DFT results

compound	system	method	remark	log₁₀ of the barrier-crossing rate (s⁻¹ per free site) from the gas phase at 25 °C and 1 Torr	log₁₀ of the barrier-crossing rate (s⁻¹ per free site) from the gas phase at 250 °C and 1 Torr	log₁₀ of the barrier-crossing rate (s⁻¹ per free site) from the gas phase at 600 °C and 1 Torr	log₁₀[k(25 °C)/s⁻¹] for reaction from the adsorbed complex
H-saturated diamond(111) with every topmost C atom capped by one H	etch step (*C)3CH + HF(g) → (*C)3CF + H2(g) (HF replacing H), 0.88 nm² cell	transition-state theory on rev-vdW-DF2//r2SCAN+rVV10	r2SCAN+rVV10 missed its lab check on barriers	-46.1	-24.6	-12.9	-39.5